Calculated properties

According to DFT (r2SCAN), SnSi7C8 (space group R3m) has a frequency of the lowest Γ-point optical mode (negative values denote imaginary frequencies) of 80.72 cm⁻¹, a κl,avg (300 K) of 155.3 W/(m K), a κL perpendicular to c at 300 K of 203.5 W/(m K), a κph ∥ c at 300 K of 58.86 W/(m K) and a mean κ_lat of the monoisotopic crystal at T = 300 K of 190.2 W/(m K).
According to PET-MAD-S 1.6 (machine-learned potential), Be3Zn2SeTe4 (space group R3m, rhombohedral) (-0.75% [11-20] uniaxial strain) has an atomic volume of 23.7 Å³/atom.
According to SevenNet-0 (machine-learned potential), Ba3Lu4O9 (space group R32, rhombohedral) has a frequency of the lowest Γ-point optical mode (negative values denote imaginary frequencies) of 33.29 cm⁻¹.
According to TPSS, YInAl2N4 (space group I-4, tetragonal) (remark: doubtful: it includes the strain energy of another functional's geometry) has a formation energy per atom of -1.02 eV per atom.
According to DD-r²SCANH, Zn4InGaO7 (space group P63/mmc, hexagonal) (+2.4% biaxial strain parallel to (0001), zero out-of-plane strain) has a theoretical lowest direct band-gap energy E_dir of 3.539 eV.
According to MACE-MPA-0 (machine-learned potential), CaAu3B (space group P-6m2, hexagonal) has a frequency of the lowest Γ-point optical mode (negative values denote imaginary frequencies) of -37.76 cm⁻¹.
According to PET-OMAD-S (machine-learned potential), Ag5Al (space group P4/mmm, tetragonal) (-0.75% [100] uniaxial strain) has a strain energy per atom of 0.305 meV/atom and a tension-positive uniaxial stress of -0.789 GPa.
According to LAK, ZrAgZn (space group P-6m2, hexagonal) has an atomic volume of 19.0 Å³/atom.
At the DFT (LDA) level, PtAl4Si (space group R-3m) (remark: doubtful: it includes the strain energy of another functional's geometry) shows a formation energy per atom of -0.47 eV per atom.
At the hybrid DFT (HSE06) level, TiRu3C (space group Pm-3m) shows a theoretical bandgap of 0.00 eV.
At the PBEsol+DMFT level, TaNiIr2 (space group I-4m2, tetragonal) shows a largest persistent d-electron local moment in the paramagnet of 0.141 μ_B, a largest instantaneous d-shell magnetic moment of 1.067 μ_B and a quasiparticle mass enhancement 1/Z of 1.160.
At the DFT-PBEsol level, Pb2CdSnTe4 (space group P4mm, tetragonal) shows an atomic volume of 31.3 Å³/atom.